At the rev-vdW-DF2 level, the splitting of an acac ligand from adsorbed Mo(acac)3, giving adsorbed Mo(acac)2 and co-adsorbed acac, on the molybdenum (110) surface precovered with 8.0 CO per square nanometre (1.75 nm² cell, acac: acetylacetonate) (remark: this method missed its lab check on clean surfaces' barriers; a lower path may have been missed) shows an activation energy (Ea) relative to the adsorbed reactant state of 0.46 eV.
According to ωB97X-D3(BJ), In(CH3)Cl2 + HCl → InCl3 + CH4 (gas-phase protonolysis) has a singlet TS entropy relative to isolated reactants (T = 298 K, p = 1 bar) of -147.3 J/(mol K) and a ZPE correction to the singlet barrier height measured from the isolated reactants of -1.2 kJ/mol.
At the r2SCAN+rVV10 level, a 4-atom Bi cluster on bare β-Mo2N(001) (unreacted with the surface) (remark: this method missed its lab check; the slab's magnetism may be an artefact; the heaped form may be barely stable, or a saddle) shows a relative energy of the upright or heaped isomer with respect to the flat-lying isomer of 3.29 eV.
According to DFT-HSE06, Pca2₁ HfO2 with Mg on 3.12% and Nb on 6.25% of the cation sites (fully relaxed (zero stress), one Hf29Nb2MgO64 SQS realization, single ferroelectric domain, Voigt axes 1 ∥ long lattice vector and 3 ∥ P counted from fluorite) (remark: not checked against measurements) has a second-order elastic constant C44 of 95 GPa, a second-order elastic constant C55 of 85 GPa and a second-order elastic constant C66 of 128 GPa.
According to binary-encounter-Bethe (BEB) theory on G0W0 levels//ωB97X-D3(BJ), gaseous TeO (name: tellurium monoxide) (remark: not checked against measurements) has a 70 eV total electron ionisation (EI) cross-section of 6.47 Å², a 100 eV total electron ionisation (EI) cross-section of 6.20 Å², a 200 eV total electron ionisation (EI) cross-section of 4.83 Å², a 500 eV total electron ionisation (EI) cross-section of 2.80 Å² and a 1000 eV total electron ionisation (EI) cross-section of 1.69 Å².
According to DFT-r2SCAN, a free-standing 0.8 nm thick (100) film of CuAl2 (I4/mcm) (8 atomic layers, both faces Al-terminated and cut 1.09 Å above the next Al layer, with 3.5 H atoms/nm² adsorbed in an ordered layer on the top face, 300 K, current along [001], by projection on atomic spheres) has a relative contribution of adsorbed hydrogen to the ballistic conductance of 1.1 %, a proportion of the total ballistic conductance G_bal in atomic plane 1 from the top (a plane of aluminum) of 9.2 %, a proportion of the total ballistic conductance G_bal in atomic plane 2 from the top (a plane of aluminum) of 9.4 %, a proportion of the total ballistic conductance G_bal in atomic plane 3 from the top (a plane of copper) of 23.4 %, a proportion of the total ballistic conductance G_bal in atomic plane 4 from the top (a plane of aluminum) of 8.4 % and a proportion of the total ballistic conductance G_bal in atomic plane 5 from the top (a plane of aluminum) of 7.6 %.
At the r2SCAN ΔSCF on r2SCAN+rVV10 geometries level, a Cl atom (in Cl2OW; bonded to W) of reacted WOCl4 (split into Cl2OW (on Al and O) and 2 × Cl (on Al)) on bare alpha-Al2O3 (0001) (θ = 0.73 nm⁻²) (remark: not checked against measurements; other products may be lower; less sure, as electrons probably drifted into a level that the hole pulls down) shows a Cl 2p3/2 binding energy shift relative to Cl bonded to W in gas-phase WOCl4 of -1.66 eV and a screening contribution to the Cl 2p3/2 binding energy shift with respect to Cl bound to W in gaseous WOCl4 of -0.79 eV.
According to RPBE on r2SCAN geometries, the recoil ejection of H2O from the surface of initially clean a-InGaZnO4 carrying 7.7 HF per square nanometre (H2O recoiling as a unit along the outward normal, bound to the surface by 1 O–Zn bond, its O initially 0.65 Å below the uppermost atom, 1.16 nm² supercell at 0 K) (remark: not checked against measurements; a learned potential made the glass) has an energy cost of removing a neutral H2O group with both fragment and surface held rigid of 1.00 eV.
At the transition-state theory on HSE06-D3(BJ)//r2SCAN+rVV10 with a ωB97M-V cluster correction level, the etch step (*Ge)GeCl3 → *GeCl + GeCl2(g) (GeCl2 leaving; once the site has reacted with 2 HCl) on Ge(100)-(2×1), with one H on each dimer atom (1.28 nm² cell) (remark: r2SCAN+rVV10 missed its lab check on barriers; the products lie above the transition state) shows a common logarithm of the barrier-crossing rate coefficient in s⁻¹ at 25 °C of -1.1, a common logarithm of the barrier-crossing rate coefficient in s⁻¹ at 250 °C of 5.1 and a common logarithm of the barrier-crossing rate coefficient in s⁻¹ at 600 °C of 8.5.
At the rev-vdW-DF2 on r2SCAN+rVV10 geometries level, the reaction Si-O + CH3OH → Si-OCH3 + H-O of one molecule with one Si-O bond in a-SiO2 (1 OH per 6 Si, Si36O75H6 supercell) (one site chosen for a low-lying TS, d(Si–O) = 1.63 Å, ∠Si–O–Si = 138°, 4 O on the attacked Si, 2 Si on the leaving O) (remark: barely checked against measurements; the glass is a bond-switching model; probably about 0.2 eV too low, to judge by coupled cluster on molecules) shows a transition-state energy relative to the gas-phase molecule and pristine glass of 0.21 eV and a reaction barrier measured from the molecule's most stable state beside the bond of 0.73 eV.
At the DFT-r2SCAN level, Si self-diffusion in bulk diamond-cubic Si (charge state 0) (remark: not checked against measurements) shows a migration barrier of the Si self-interstitial of 0.28 eV.
According to PBEsol on r2SCAN geometries, Sc on Si's site in NiSi2 (Fm-3m) (rich limits set by the pure elements or spontaneous vacancies, ignoring other compounds) (remark: not checked against measurements) has a heat of solution of bulk scandium at the Ni-rich limit of -1.12 eV and a heat of solution of bulk scandium at the Si-rich limit of -0.45 eV.
At the rev-vdW-DF2 on r2SCAN+rVV10 geometries level, one Ar atom in vitreous GeO2 (at one cell's bottleneck, in a ring of 7 Ge and 7 O atoms, centred 2.11 Å from the nearest atom of the undisturbed glass, closest contact Ar to O 2.73 Å) (remark: not checked against measurements; a learned potential made the glass) shows an activation energy of permeability (peak of the lowest-barrier path across the glass, gas-phase reference) of 0.83 eV and a migration energy Em (deepest site to the peak of the lowest-barrier path across the glass) of 0.98 eV.
At the LAK on r2SCAN geometries level, an In atom (bonded to 5 O at 2.07 to 2.23 Å) (the lower in coupling of 2 such) in non-crystalline In-Zn oxide of metal composition In:Zn = 2:1 (pristine, quenched model 5) (remark: such values missed their lab check, which had only other elements; a learned potential made the glass) shows a quadrupole coupling constant C_Q of ¹¹⁵In of -245 MHz.
According to r2SCAN+rVV10, tetragonal (P42/nmc) HfO2 with La on 6.25% of the cation sites and Nb on 6.25% of the cation sites (clamped to the polar phase's (001) plane at -2% biaxial strain, in its own lowest orientation, one quasi-random Hf28La2Nb2O64 cell) (remark: the tetragonal cell is distorted, and is tetragonal only on average) has a mean of the two in-plane normal stresses (positive in tension) of -4.9 GPa.
According to DFT-HSE06, hafnium-site scandium next to an oxygen-site vacancy in baddeleyite-type HfO2 (at the O site with 3 Hf neighbors (average distance 2.08 Å), spin moment 0 μB in the +1 charge state and 1 μB in the 0 charge state, with the 0 charge state in a metastable structure) has a transition level ε(0/+) measured from the VBM of 4.10 eV and a transition level ε(0/+) measured down from the CBM of 1.62 eV.
According to BEEF-vdW on rescaled rev-vdW-DF2 geometries, Ir in place of one Ni atom 1.6 Å below the Ni/Si-terminated NiSi(010) surface (axes b < a < c) (remark: the same calculation in rev-vdW-DF2 missed its lab check on pure metals) has an energy to replace one nickel atom with iridium, using solid iridium and ferromagnetic solid nickel as reservoirs of -0.37 eV and a segregation energy ΔE_seg referenced to a like site 5.0 Å beneath the surface (negative values favour this site) of -0.02 eV.
At the r2SCAN+rVV10 level, the band of the bend of CH bonded to two C and Hf (the 2nd highest in wavenumber of 6 such; one mode per cell) at the reacting site before the step O-H* + (O)2Hf(C5H5)(NMe2)* → (O)3Hf(C5H5)* + HNMe2 (earlier: HfCp(NMe2)3 binds at O-H and loses NMe2 as HNMe2, then the grafted group loses NMe2 as HNMe2 to another O-H) on a-SiO2 surface at a coverage of 4.1 OH/nm² (1.5 nm² surface cell) (remark: such values missed their lab check in r2SCAN+rVV10; one small patch, and a learned potential made the glass) shows a harmonic frequency of 1280 1/cm and a harmonic vibrational frequency upon H-to-D isotopic substitution of 1004 1/cm.
At the rev-vdW-DF2 level, the band of the antisymmetric deformation of CH3 bonded to C (4 modes per cell) at the reacting site after the step ZnEt* → Zn* + Et* (earlier: ZnEt2 dissociates at its bond to Et) on bare iridium (111) substrate (1.0 nm² surface cell) (remark: such values missed their lab check in r2SCAN+rVV10; the product may have lower forms) shows a harmonic freq. (intensity-weighted avg.) of 1401 1/cm.
At the DFT-r2SCAN level, titanium-site niobium in TaTiN2 (#141) (alloy with an ordered atomic arrangement) (remark: not checked against measurements) shows a Nb impurity formation energy, referenced to bulk Nb and bulk Ti of 1.61 eV.
According to r2SCAN-D4/SMD//B3LYP-D4, the aqueous cleavage of the Si-Si bond of Si(OH)-Si at a corner of a ten-atom cage cut from silicon and capped with H, as on a (111) face (a cluster model of silicon) by acid hydrolysis with H3O⁺ (3 extra explicit H2O, [etchant] = 1 M, direct route, no adduct) (remark: this method missed its lab check; probably too high, as the hydronium must stay beside the bond) has a Gibbs free energy barrier at 25 °C (largest rise from the reactants or any preceding minimum) of 152.0 kJ/mol and a log10 of the Eyring rate constant per bond (s⁻¹) at 25 °C and 1 M etchant of -13.8.
At the optB88-vdW//rev-vdW-DF2 level, the reaction RhCp(CO)2* → Rh(CO)2* + (Cp)* on Rh(111) precovered with 5.7 CO per nm² (1.57 nm² cell) (remark: the same calculation in rev-vdW-DF2 missed its lab check on clean surfaces' barriers; DFT didn't follow the whole path; the clean surface's value is doubtful) shows a coverage-induced shift of the transition-state energy from its clean-surface value, both relative to the gas phase of -0.05 eV.
According to DFT-r2SCAN, AlN (P63mc) with Te on 6.25% of the N sites (3.0×10²¹ cm⁻³) (periodic array of neutral dopants, at the undoped r2SCAN lattice, site symmetry 3m) (remark: not checked against measurements; the structure may be peculiar to so small a cell) has an average bond length around Te of 2.373 Å, a shortest distance from Te to an atom in its first coordination shell of 2.352 Å, a length of the longest bond between tellurium and its nearest neighbours of 2.434 Å, a Te off-centering distance of 0.15 Å, a magnetic moment per dopant atom of 1 Bohr magnetons and an average nearest-neighbor distance of the replaced atom in the undoped crystal of 1.891 Å.
At the optB86b-vdW on r2SCAN geometries level, vacancy-mediated migration of cobalt in MoSi2 (#139) (Si sublattice, paired with V_Si, rich limits at the elemental references or the onset of spontaneous vacancy formation, other compounds not considered) (remark: the same calculation in r2SCAN missed its lab check; may not be converged with the cell's size; an upper bound; diffusion in real samples may be far faster) shows an activation energy for diffusion including vacancy formation in the molybdenum-rich limit of 2.08 eV and an activation energy for diffusion including vacancy formation in the silicon-rich limit of 2.76 eV.